Computed values

ordered Hf0.875Ti0.125C [#12] by r2SCAN meta-GGA → density of states within about 0.4 eV of the Fermi level 0.129 states/eV per atom
Hf3Zr2Ge3 [P63/mcm], Ta substituting for Zr, 1 in 8 by HSE12 → density of states within about 0.4 eV of the Fermi level 0.333 states/eV per atom